surface decomposition of COOH* to CO2* + H* on the Si termination of Mo5Si3(110) was studied in harmonic transition-state theory on rev-vdW-DF2 (remark: this method missed its lab check on barriers), where its log10 of the forward rate coefficient in s⁻¹ at 200 °C equals 5.1, its log10 of the forward rate coefficient in s⁻¹ at 300 °C equals 6.5, its log10 of the forward rate coefficient in s⁻¹ at 400 °C equals 7.4 and its base-10 logarithm of the per-site reverse rate constant in s⁻¹ at 300 °C and unit coverages equals 3.0.
polar orthorhombic (Pca21) ZrO2 with Sb on 6.25% of the cation sites and compensating vacancies on 1.56% of the O sites (stress-free, one quasi-random Zr30Sb2O63 cell, single domain, axis 1 the long one and 3 along the polarization as counted from fluorite) was studied in DFT-LDA (remark: not checked against measurements), where its elastic constant C11 equals 370 GPa, its elastic constant C22 equals 357 GPa, its elastic constant C33 equals 345 GPa, its elastic constant C23 equals 122 GPa, its elastic constant C13 equals 120 GPa and its elastic constant C12 equals 153 GPa.
Substitutional copper on the zinc site neighboring the zinc vacancy in wurtzite ZnO (P6_3mc) (charge 0, spin 3/2, about C1 symmetry, nucleus: Cu with 4 O at 1.82 to 1.94 Å, part of the defect and with the most spin) was studied in HSE06 hybrid DFT (remark: transition-metal guests' couplings missed their lab check; sensitive to the k-mesh; rough, as it's sensitive to the k-mesh; the orbital term is left out, and may be large), where its axial hyperfine parameter b of copper-63 (A∥ = a_iso + 2b) equals -28.6 MHz.
Within transition-state theory on r²SCAN+rVV10 (no better than guessing on published processes), the initial uptake of AsH3 with no inhibitor on Si(100)-(2×1), with one H on each dimer atom versus amorphous SiO2 with 4.1 OH per nm² (precursor at 10 Pa) (remark: this method missed its lab check on sticking probabilities; first steps on ideal surfaces, not a film's selectivity; one patch of a glass that a learned potential made; the limits are for a further step that takes 1 s or no time; the slab has a lower form; this approach missed its lab check on selectivity) is found to have a lower bound on log10 of the uptake rate on hydrogen-terminated silicon relative to SiO2 at 400 °C of 1.4, a lower bound on log10 of the uptake rate on hydrogen-terminated silicon relative to SiO2 at 500 °C of 1.1, a lower bound on log10 of the uptake rate on hydrogen-terminated silicon relative to SiO2 at 600 °C of 0.2, an upper limit on the base-10 logarithm of the ratio of precursor uptake rates on hydrogen-passivated silicon versus SiO2 at 400 °C of 5.3, an upper limit on the base-10 logarithm of the ratio of precursor uptake rates on hydrogen-passivated silicon versus SiO2 at 500 °C of 4.5 and an upper limit on the base-10 logarithm of the ratio of precursor uptake rates on hydrogen-passivated silicon versus SiO2 at 600 °C of 3.3.
Within PBE0-D3(BJ)/SMD//B3LYP-D4, the aqueous cleavage of the B-O bond of B(OH)2-OSi(OH)3 (a cluster model of borosilicate glass) by water (helped by acetic acid) (3 further explicit waters, etchant at 1 mol/L, associative path) (remark: this method missed its lab check) is found to have a Gibbs energy of activation at 25 °C taken as the largest increase from the reactants or any preceding minimum of 43.6 kJ/mol and a log10 k (Eyring, per bond, k in s⁻¹, 25 °C, 1 M etchant) of 5.2.
Within LAK on r²SCAN geometries, an O atom (neighbours Zn at 1.93 Å (which has 4 O), Zn at 2.05 Å (4 O), In at 2.07 Å (4 O), Zn at 2.39 Å (5 O); 2.74 Å from the defect) at interstitial H (charge 0; as H on metal; nearest metals In at 2.2 Å, Ga at 2.7 Å, Ga at 2.9 Å, Zn at 3.0 Å and Zn at 3.0 Å) in amorphous oxide with a metal composition of In:Ga:Zn = 1:3:2 (remark: a learned potential made the glass; this form is never the stable one in HSE06) is found to have a spin-up minus spin-down s-electron count in the atomic PAW sphere of 0.001 electrons and a p-electron spin moment of the atom within its PAW sphere of 0.066 electrons.
Within PBE0-D3(BJ), the gas-phase reaction SiEt2 → SiEt + Et is found to have an enthalpy of bond dissociation at 298 K of 281.9 kJ/mol and a reaction entropy at a temperature of 298 K and a pressure of 1 bar of 184 J/(mol K).
Within ωB97X-D3(BJ), the reaction of SiH3N(CH3)2 with N2H4 to form SiH3NHNH2 and HN(CH3)2 in the gas phase is found to have a S(products) − S(reactants) at 298 K and 1 bar of 8.7 J/(mol K) and a reaction zero-point energy change ΔE_ZPE of -0.1 kJ/mol.
the product complex of the gas-phase silylation MoCp(CO)2(NO) + SiH4 → Mo(SiH3)(CO)2(NO) + CpH (singlet) was studied in r²SCAN-D4//ωB97X-D3(BJ) (remark: not checked against measurements), where its enthalpy relative to the separated reactants at 298 K equals 111.2 kJ/mol.
Within RPBE//rev-vdW-DF2, the reaction SiH2N(CH3)2* → SiHN(CH3)2* + H* on Si-terminated TaSi2(10-12) (remark: not checked against measurements) is found to have an energy of reaction with all species adsorbed separately of 0.09 eV.
Within PBE0-D3(BJ), the gas-phase reaction GeMe3(OEt) → GeHMe3 + MeCHO (remark: not checked against measurements) is found to have a H_TS − H_reactants at 298 K, single step of 245.0 kJ/mol and a single-step entropy of activation, ΔS‡, at 298 K and 1 bar of -8 J/(mol K).
Within r²SCAN on r²SCAN+rVV10 geometries, a Ga atom (bonded to 3 F) of gaseous gallium trifluoride (GaF3) (isolated molecule) is found to have a ground-state QTAIM charge of Ga of 2.03 e and a final-state partial charge on Ga from Bader analysis, including the charge of the core hole of 2.50 e.
Within r2SCAN meta-GGA, an O atom (of a hydroxyl; neighbours In at 2.19 Å (which has 5 O), In at 2.24 Å (7 O), In at 2.28 Å (6 O); H at 1.004 Å; 1.0 Å from the defect) at interstitial H (charge -1; as a hydroxyl; nearest metals In at 2.4 Å, In at 2.5 Å, In at 2.6 Å, In at 2.8 Å and In at 3.1 Å) in glassy In2O3 (remark: not checked against measurements; a learned potential made the glass; the structure isn't a minimum in HSE06; metals trap two of the electrons, and in HSE06 such forms are almost never as stable as charge +1; includes a lasting rearrangement of the glass; without the cell's charged background, about 0.2 eV higher per unit of positive charge; with the core hole its sign may differ) is found to have an initial-state chemical shift of the O 1s binding energy from its mean in the defect-free film of 0.67 eV and an initial-state O 1s core-level binding energy shift relative to the same atom in the defect-free structure of 0.66 eV.
Br⁺ fragment ion production via e⁻ + CoBr(CO)3 → Co(CO)3 + Br⁺ + 2e⁻ in the gas phase was studied in B2GP-PLYP-D3(BJ)//ωB97X-D3(BJ) (remark: not checked against measurements; a ground state's spin is unsure; spin-contaminated), where its E_th (thermochemical, 0 K) equals 14.91 eV.
An O atom (bonded to 1 Ga and 2 Zn; to 2 Ga and 2 Zn without the defect; 3.28 Å from the defect) at interstitial H (charge +1; as a hydroxyl; nearest metals Zn at 2.5 Å, Zn at 2.5 Å, In at 2.8 Å, Zn at 3.4 Å and In at 3.5 Å) in low-density amorphous InGaZnO4 (5.53 g/cm³) was studied in LAK on r²SCAN geometries (remark: such values missed their lab check; a learned potential made the glass), where its ¹⁷O NMR quadrupolar coupling parameter C_Q equals 3.12 MHz.
Within optB88-vdW//r²SCAN+rVV10, the reaction [C2H5S]* + HfCp(NMe2)3 → NMe2* + [C2H5S]Hf(C5H5)(NMe2)2 (HfCp(NMe2)3 = (cyclopentadienyl)tris(dimethylamido)hafnium) at a full inhibitor layer of ethanethiol (bound by EtSH + OH* → C2H5S* + H2O; 3.3 per nm²), less one molecule per cell, on amorphous HfO2 with 6.7 OH per nm² (1.19 nm² cell) (remark: not checked against measurements; one patch of a glass that a learned potential made; the separated products may be too high) is found to have a net reaction energy with reactants and products at infinite separation of 0.26 eV.
the gas-phase dissociation HfCpBr → HfBr + Cp was studied in r²SCAN-D4//ωB97X-D3(BJ) (remark: not checked against measurements; a ground state's spin is unsure), where its dissociation energy at 0 K equals 4.76 eV.
TeH(g) + e⁻ → Te⁻(g) + H(g) was studied in PBE0-D3(BJ)//ωB97X-D3(BJ) (remark: not checked against measurements), where its E_th (thermochemical, 0 K) equals 0.80 eV.
Within DFT-LDA, La-doped wurtzite Al0.75Sc0.25N with La on 16.7% of cation sites ((0001) film at +3% biaxial strain, one quasi-random Al28Sc12La8N48 cell, lowest unconstrained path found for polarization reversal in 48 formula units) (remark: not checked against measurements) is found to have a barrier height for polarization switching of 25.5 meV per formula unit.
Within harmonic transition-state theory on r²SCAN+rVV10//rev-vdW-DF2, the reaction Al(CH3)3* → Al(CH3)2* + CH3* on Al-terminated θ-CuAl2(001) precovered with 15.7 Al per nm² (1.46 nm² cell) (remark: the same calculation in rev-vdW-DF2 missed its lab check on clean surfaces' barriers; the surface itself rearranges; an adsorbed state may be short-lived) is found to have a log10 of the forward rate coefficient in s⁻¹ at 200 °C of 12.8, a log10 of the forward rate coefficient in s⁻¹ at 300 °C of 12.9 and a log10 of the forward rate coefficient in s⁻¹ at 400 °C of 12.9.
Zr-doped Cu Σ5 (210)[001] symmetric tilt grain boundary (fcc) (substituting for Cu 2.6 Å from the boundary plane, one solute atom per 0.86 nm²) was studied in r2SCAN meta-GGA (remark: this method missed its lab check), where its solute binding energy relative to a substitutional site in bulk Cu, negative if bound equals -0.31 eV.
Within r²SCAN+rVV10//rev-vdW-DF2, the reaction (CH3)3CN* + O* → CH3C(CH2)(CH3)N* + OH* on W(110) (remark: not checked against measurements) is found to have an energy of reaction with all species adsorbed separately of 0.93 eV.
Within ωB97M(2) with measured sublimation enthalpies and rev-vdW-DF2's formation energy of the solid, the reaction 5 Rh(acac)3(g) + 3 SiHCl3(g) + 21/2 H2(g) → Rh5Si3(s) + 15 CH3CCH(g) + 15 CH2CO(g) + 9 HCl(g) + 15 H2O(g) (acac: acetylacetonate) (remark: the same calculation in ωB97M-V missed its lab check) is found to have a ΔH_r at 298 K of 41.93 eV.
the aqueous cleavage of the Si-O bond of Si(CH3)3-OSiH3 (a cluster model of a low-k organosilicate) by water (helped by H2PO4⁻) (3 further explicit waters, etchant at 1 mol/L, direct path with no adduct) was studied in ωB97M-V/SMD//B3LYP-D4 (remark: this method missed its lab check; the change with temperature is unreliable), where its Gibbs energy of activation at 80 °C taken as the largest increase from the reactants or any preceding minimum equals 137.9 kJ/mol, its log10 k (Eyring, per bond, k in s⁻¹, 80 °C, 1 M etchant) equals -7.5, its Gibbs energy of activation at 160 °C taken as the largest increase from the reactants or any preceding minimum equals 151.6 kJ/mol and its log10 k (Eyring, per bond, k in s⁻¹, 160 °C, 1 M etchant) equals -5.3.